Computed values

amorphous In2O3, O atom (neighbours In at 2.13 Å (which has 5 O), In at 2.24 Å (5 O), In at 2.29 Å (5 O), In at 2.52 Å (6 O); 2.71 Å from the defect) at an O vacancy (charge +2; the missing O was bonded to 3 In; nearest metals In at 2.2 Å, In at 2.4 Å, In at 2.6 Å, In at 3.2 Å and In at 3.6 Å), 1 eV broadening, energy scale calibrated to ZnO's measured peak | r²SCAN with half a core hole (remark: not checked against measurements; a learned potential made the glass) | peak cross-section of the O K-edge absorption (1st of 5 peaks) 1.17 Mb | peak cross-section of the O K-edge absorption (2nd of 5 peaks) 0.87 Mb | peak cross-section of the O K-edge absorption (3rd of 5 peaks) 0.90 Mb | peak cross-section of the O K-edge absorption (4th of 5 peaks) 0.45 Mb | peak cross-section of the O K-edge absorption (5th of 5 peaks) 0.41 Mb